Computed values

formula; case; method; remark; ¹⁷O quadrupole coupling C_Q (eQV_zz/h) [MHz]
amorphous InGaZnO4 (cooled at 270 K/ps); "O atom (bonded to 1 In, 2 Ga and 1 Zn; 2.71 Å from the defect) at an O vacancy holding one H (charge +1; as H on metal; the missing O was bonded to 2 In, 1 Ga and 1 Zn; nearest metals In at 2.0 Å, Zn at 2.2 Å, In at 2.8 Å, Ga at 3.3 Å and Ga at 3.5 Å)"; LAK on r2SCAN geometries; "such values missed their lab check; a learned potential made the glass; includes a lasting rearrangement of the glass"; 1.29